outward H diffusion at PtSi(011) (Si-terminated), axes b < a < c, the most weakly bound atom of an adsorbed layer of 10.1 H atoms/nm² (8 per cell), with the others left on the surface, from its most stable site up to 2.37 Å deep to that on the surface; r2SCAN+rVV10 on rescaled rev-vdW-DF2 geometries (remark: not checked against measurements); overall ΔE‡ (no ZPE correction): 0.31 eV
hydroxylated m-HfO2(-111) (2.3 terminal OH nm⁻², 2.3 bridging OH nm⁻²), reaction O-H* + GeCl4 → O-GeCl3* + HCl (first ligand exchange), 1.31 nm² cell; RPBE//r2SCAN+rVV10 (remark: r2SCAN+rVV10 missed its lab check on barriers; other bonds change too; the path ends above the lowest product, and the step's own rise may be far lower; the saddle may be that of another motion); largest energy rise from any state to any later state along the reaction coordinate, including product desorption: 0.99 eV
Si(100)-(2×1), with one H on each dimer atom, reaction Si-H* + VOCl3 → Si-VOCl2* + HCl (ligand exchange on a hydrogen-ended surface), 1.18 nm² cell; r2SCAN+rVV10 (remark: not checked against measurements; includes a rearrangement after desorption); overall barrier height, largest energy difference between any state and a later, higher one, counting desorption: 1.37 eV
outward hopping of atomic N at the Ru(10-11) facet, 1.5 N atoms/nm², from its most stable site 2.15 to 4.3 Å deep to that up to 2.15 Å deep; r2SCAN+rVV10 on rescaled rev-vdW-DF2 geometries (remark: the same calculation in rev-vdW-DF2 missed its lab check); overall ΔE‡ (no ZPE correction): 1.25 eV
α-cristobalite SiO2(101) with 4.9 single silanols per nm², etch step (*CH2)(*O)2SiF + HF(g) + NH3(g) → (*CH2)(*O)SiF2 + *OH + NH3(g) (HF breaking the Si-O back bond, with NH3 as the proton's relay; CH2 in place of one of the site's O neighbours), 1.63 nm² cell; rev-vdW-DF2//r2SCAN+rVV10 (remark: r2SCAN+rVV10 missed its lab check on barriers; a better way to the gas may need less; a higher saddle may lie on the way; a proton is already shared or passed in the adsorbed state); overall activation barrier including desorption (largest uphill energy difference from any state to a later one): 2.05 eV
fluorinated α-Al2O3(0001) with 15.3 F/nm², ligand transfer F* + TaCl5 → Cl* + TaFCl4, which hands Cl to a top Al atom (originally bonded to 3 O and 3 F), 1.37 nm² cell; ωB97M-V//r2SCAN+rVV10 (remark: r2SCAN+rVV10 missed its lab check on barriers; a lower path may exist; a surface atom is also pulled from its site; the product has a lower form); maximum energy climb along the path through desorption, from any state to a later one: 2.83 eV
(11-20) face of alpha-AlF3, ligand transfer F* + B(CH3)3 → CH3* + BF(CH3)2, which hands CH3 to a top Al atom (originally bonded to 5 F), 1.39 nm² cell; rev-vdW-DF2//r2SCAN+rVV10 (remark: r2SCAN+rVV10 missed its lab check on barriers; a more strongly bound state lies off this path); maximum energy climb along the path through desorption, from any state to a later one: 0.69 eV
inward N diffusion at the C54 TiSi2(131) surface with Si/Ti termination, axes a < b < c, the most weakly bound atom of an adsorbed layer of 9.5 N atoms/nm² (7 per cell), with the others left on the surface, from its most stable site up to 2.15 Å deep to that 2.15 to 4.3 Å deep; r2SCAN+rVV10 on rescaled rev-vdW-DF2 geometries (remark: not checked against measurements; the layer reconstructs the surface, and other reconstructions may be lower); overall ΔE‡ (no ZPE correction): 2.17 eV
inward hopping of O at the Ir (100) facet, 1.7 O atoms/nm², from its most stable site on the surface to that up to 2.15 Å deep; BEEF-vdW on rescaled rev-vdW-DF2 geometries (remark: the same calculation in rev-vdW-DF2 missed its lab check; the real surface reconstructs, unlike this one); overall ΔE‡ (no ZPE correction): 3.27 eV
outward diffusion of H at the Al-terminated Al3Ti(110) surface, 1.4 H atoms/nm², from its most stable site 2.15 to 5 Å deep to that up to 2.15 Å deep; RPBE on rescaled rev-vdW-DF2 geometries (remark: not checked against measurements); overall ΔE‡ (no ZPE correction): 0.21 eV
wurtzite ZnO(0001) with a bridging hydroxyl coverage of 5.6 OH/nm², reaction OH* + phenol → OPh* + H2O (surface group's replacement), 1.08 nm² cell; HSE06-D3(BJ)//r2SCAN+rVV10 (remark: not checked against measurements; no saddle was found; the barrier from the intact adsorbed state is unknown; the polar slab has an unscreened field; the product isn't quite the equation's); overall barrier height, largest energy difference between any state and a later, higher one, counting desorption: 1.35 eV
Nb(110) with 3.3 F per nm² on its terrace, etch step *NbF + *F → NbF2(g) (the Nb is an adatom, and takes F from the terrace), 1.23 nm² cell; rev-vdW-DF2//r2SCAN+rVV10 (remark: not checked against measurements; a higher saddle may lie on the way; the open-shell product is less sure); maximum energy climb along the path through desorption, from any state to a later one: 4.52 eV
HfF4(100) surface, ligand transfer F* + BF2Cl → Cl* + BF3, which hands Cl to a top Hf atom (originally bonded to 6 F), 1.52 nm² cell; RPBE//r2SCAN+rVV10 (remark: r2SCAN+rVV10 missed its lab check on barriers; a more strongly bound state lies off this path); maximum energy climb along the path through desorption, from any state to a later one: 0.67 eV
outward diffusion of H at the ferromagnetic Ni(100) surface, 1.8 H atoms/nm², from its most stable site 2.15 to 4.3 Å deep to that up to 2.15 Å deep; RPBE on rescaled rev-vdW-DF2 geometries (remark: the same calculation in rev-vdW-DF2 missed its lab check); overall ΔE‡ (no ZPE correction): 0.43 eV
inward hopping of H at the Cu (100) facet, the most weakly bound atom of an adsorbed layer of 15.4 H atoms/nm² (9 per cell), with the others left on the surface, from its most stable site on the surface to that up to 2.15 Å deep; RPBE on rescaled rev-vdW-DF2 geometries (remark: not checked against measurements; a lower minimum on the outer side makes the barrier from there higher; the saddle leads to a state with another adatom moved); overall ΔE‡ (no ZPE correction): 0.22 eV
Ta(110) with 0.8 Br/nm² on the terrace, etch step *TaBr + *Br → TaBr2(g) (the Ta is an adatom, and takes Br from the terrace), 1.23 nm² cell; RPBE//r2SCAN+rVV10 (remark: not checked against measurements; its electronic state is in doubt; the open-shell product is less sure); maximum energy climb along the path through desorption, from any state to a later one: 4.70 eV
outward diffusion of C at the stepped Rh(211) surface, 1.4 C atoms/nm², from its most stable site 2.15 to 4.3 Å deep to that up to 2.15 Å deep; RPBE on rescaled rev-vdW-DF2 geometries (remark: the same calculation in rev-vdW-DF2 missed its lab check); overall ΔE‡ (no ZPE correction): 1.49 eV
outward diffusion of H at the N-terminated ε-TaN(10-11) surface, 1.2 H atoms/nm², from its most stable site up to 2.15 Å deep to that on the surface; r2SCAN+rVV10 on rescaled rev-vdW-DF2 geometries (remark: not checked against measurements); overall ΔE‡ (no ZPE correction): 0.04 eV
outward N migration at the Al-terminated (110) surface of TiAl in its γ phase, indices of the four-atom cell, the most weakly bound atom of an adsorbed layer of 4.4 N atoms/nm² (3 per cell), with the others left on the surface, from its most stable site up to 2.15 Å deep to that on the surface; rev-vdW-DF2 (remark: not checked against measurements; the shallow and deep sites lie at nearly one depth); overall ΔE‡ (no ZPE correction): 1.78 eV; ZPE-corrected barrier minus uncorrected barrier: -0.03 eV; pre-exponential factor at 300 °C: 8.7e+12 s⁻¹
outward migration of N at the FM Co(0001) surface, the most weakly bound atom of an adsorbed layer of 10.5 N atoms/nm² (5 per cell), with the others left on the surface, from its most stable site 2.15 to 4.3 Å deep to that up to 2.15 Å deep; r2SCAN+rVV10 on rescaled rev-vdW-DF2 geometries (remark: not checked against measurements); overall ΔE‡ (no ZPE correction): 1.49 eV
GaF3 (01-12) with one GaF3 unit added, ligand transfer F* + SiCl4 → Cl* + SiFCl3, which hands Cl to the added Ga atom (originally bonded to 6 F), 2.01 nm² cell; r2SCAN+rVV10 (remark: this method missed its lab check on barriers; includes a rearrangement after desorption; the barrier may be largely the molecule's release from another site); maximum energy climb along the path through desorption, from any state to a later one: 0.76 eV
Ge(111) capped by a monolayer of H, one on each topmost Ge, etch step (*Ge)SiH3 + H(g) → *Ge• + SiH4(g) (H• breaking the last Si-Ge back bond, from the Si side), 1.25 nm² cell; HSE06-D3(BJ)//r2SCAN+rVV10 with a CCSD(T) cluster correction (remark: this method missed its lab check on barriers; no saddle was found; semilocal DFT tends to lower or remove radicals' barriers); maximum energy climb along the path through desorption, from any state to a later one: 0.22 eV
inward diffusion of O at the Ni/Si-terminated NiSi(010) surface, axes b < a < c, 1.7 O atoms/nm², from its most stable site up to 2.15 Å deep to that 2.15 to 4.3 Å deep; r2SCAN+rVV10 on rescaled rev-vdW-DF2 geometries (remark: not checked against measurements; the saddle leads to a state with a displaced host atom); overall ΔE‡ (no ZPE correction): 0.59 eV
bare TiN(100), etch step *NH2 + *NH → *N + NH3(g) (NH3 forming from NH2 and a neighbouring NH; once the site has reacted with 3 HF), 1.16 nm² cell; r2SCAN+rVV10 (remark: not checked against measurements; a better way to the gas may need less; a higher saddle may lie on the way; the initial surface may have a lower form; the reference surface relaxed to a lower form; the saddle covers only a later part of the step); maximum energy climb along the path through desorption, from any state to a later one: 1.62 eV